Calculated properties

According to r2SCAN, Ti2V2Au [No. 139] has a mean atomic volume of 15.3 Å3/atom.

According to HSE06, Ga7AlN5As3 [No. 156] (-1.5% (0001) biaxial strain) has a mean atomic volume of 14.7 Å3/atom.

According to LDA, VZn3Cu2 [P4/mmm] has an enthalpy of formation of -0.08 eV/atom.

According to HSEsol, Nb4B2SnGe [No. 187] has a near-Fermi-level density of states (DOS, window half-width ≈ 0.2 eV) of 0.446 states/eV per atom.

At the SevenNet-l3i5 (machine-learned potential) level, Cd4Zn3S6Se [No. 160] ((0001) biaxial strain, ε∥ = +1%, ε⊥ = 0) (remark: without LO-TO splitting) shows an ω_max(Γ) of 301 cm⁻¹.

According to AM05, ordered ScMg0.5Zn0.5 [No. 123] has a mean atomic volume of 20.6 Å3/atom.

At the HISS+SOC level, Hg3Zn2Se5 [R3m] shows a calculated band gap of 0.59 eV.

At the TPSS level, Zr2CAs [R3m] (on the lattice of Ti2CAs) shows a calculated band gap of 0.00 eV.

According to PBEsol, TiSe [P63/mmc] (+1% uniaxial strain along [0001]) has a calculated band gap of 0.00 eV.

At the DD-r²SCANH level, TaIrSi [No. 216] (-2.25% (001) biaxial strain) shows a calculated band gap of 1.12 eV.

At the r2SCAN level, tungsten digermanide [No. 139] (-1% axial strain in the [110] direction) shows an a-axis lattice constant of 3.308 Å, a c lattice constant of 8.199 Å, a density ρ of 12.19 g/cc, an average nearest-neighbor distance ⟨dNN⟩ of 2.668 Å, a shortest bond length from W to its first coordination sphere of 2.680 Å and a maximum distance from W to its first-shell neighbors of 2.768 Å. Experimentally, WGe2 (MoSi2 type, I4/mmm) has a = 3.32, c = 8.192 Å (Ge-rich limit of homogeneity range, quenched from 77 kbar synthesis, X-ray powder diffraction). Experimentally, unstrained WGe2 (MoSi2 type, I4/mmm) has a density of 12.1 g/cm³ (X-ray density, Ge-rich limit of homogeneity range, X-ray powder diffraction).

According to BEEF-vdW, Cs2SrCaCl6 [No. 225] has a calculated band gap of 5.29 eV.